DFT results

| crystal | space group | case | theory | remark | conduction band minimum below the vacuum level [eV] |
|---|---|---|---|---|---|
| monoclinic AuLiS2 | #12 | (1 0 0) slab, 13.4 Å thick layer | BEEF-vdW | - | 5.86 |
| Hg2Zn2S3Te | P3m1 | (11-20) surface, 10.1 Å film | r2SCAN+D4 | - | 4.23 |
| YMoN3 | P21/m | (010) surface, 7.3 Å film | optB86b-vdW | - | 3.12 |
| monoclinic Ti3Pb2O8 | #12 | (1 1 0) slab, 16.0 Å thick layer | HSE | - | 2.46 |
| tetragonal TlCs2Cl5 | #107 | (1 0 0) slab, 19.3 Å thick layer | r²SCAN | - | 4.86 |
| monoclinic AlInSe2 | #15 | (0 0 1) slab, 9.8 Å thick layer | r²SCAN | - | 3.53 |
| cubic BiNiLa | #216 | (1 1 0) slab, 7.0 Å thick layer | r²SCAN | - | 3.46 |
| orthorhombic Hg2MgTe3 | #44 | (0 1 0) slab, 6.9 Å thick layer | PBEsol+D3(BJ) | - | 4.10 |
| rhombohedral ZnHg3Te4 | #160 | (11-20) slab, 4.5 Å thick layer | HISS | - | 3.36 |
| tetragonal magnesium carbodiimide (MgCN2) | #122 | (1 1 0) slab, 12.6 Å thick layer | GGA-PBEsol | doubtful: the cells may differ in a second way, such as a distortion that only some of them made, so their differences needn't come from the stated change | 2.28 |
| monoclinic GeSi5 | #11 | (0 1 0) slab, H-capped slab of thickness 7.7 Å | HSE | - | 3.24 |
| SrAg2Te2 | P-3m1 | (11-20) surface, 9.3 Å film | r2SCAN+rVV10 | - | 2.96 |
| monoclinic Cu2MgSiSSe3 | #8 | (0 1 0) slab, 11.9 Å thick layer | SCAN+rVV10 | - | 3.77 |
| orthorhombic MoSSe | #58 | isolated sheet, 1 monolayer | r2SCAN+D3(BJ) | - | 4.12 |
| BaPdO3 | C2/m | (010) surface, 8.4 Å film | GGA-PBEsol | - | 4.14 |
| orthorhombic MgBa2P2 | #36 | (1 0 0) slab, 4.4 Å thick layer | r²SCAN | - | 1.06 |
| RaWF6 | R-3m | (11-20) surface, 7.6 Å film | HSE | - | 3.24 |
| In4Se3S | Pm | sheet, 2 layers | LDA | doubtful | 4.80 |
| monoclinic In3P2As | #9 | (0 1 0) slab, 6.3 Å thick layer | GGA-PBEsol | - | 4.60 |
| rhombohedral Ba4SiGe | #166 | (11-20) slab, 5.5 Å thick layer | r2SCAN+D3(BJ)-ATM | - | 1.99 |
| trigonal Sn2CaTe3 | #164 | (10-10) slab, 3.9 Å thick layer | GGA-PBEsol | - | 4.24 |
| Ca2AsH | P4/nmm | (100) surface, 6.5 Å film | r²SCAN | - | 1.61 |
| In3GaTe3Se | - | sheet | r²SCAN | doubtful | 4.38 |
| Sr2AsI | - | (11-20) thin film, ~9 Å thick, indexed on the ordered crystal's axes, outermost As replaced by Sb | r²SCAN | - | 2.49 |
| LaAuO3 | P21/m | (100) surface, 11.4 Å film | HSE | - | 1.87 |
| trigonal Si5C3 | #156 | (11-20) slab, 6.3 Å thick layer | HSE | - | 4.62 |
| dicopper tin trisulfide (Cu2SnS3) | - | (010) thin film, ~11 Å thick, indexed on the ordered crystal's axes | r²SCAN | - | 4.63 |
| ScSbSe2Te | - | isolated sheet | r²SCAN | doubtful | 3.80 |
| trigonal Sr3SSe2 | #164 | (11-20) slab, 10.8 Å thick layer | HISS | - | 1.89 |
| monoclinic MnLiF4 | #14 | (0 1 0) slab, 11.6 Å thick layer | r2SCAN+rVV10 | - | 5.71 |
| orthorhombic Ga5P2AsSb2 | #44 | (1 0 0) slab, 8.1 Å thick layer | WC | - | 4.00 |
| rhombohedral LuCsTe2 | #166 | (11-20) slab, 8.8 Å thick layer | HSE | - | 2.13 |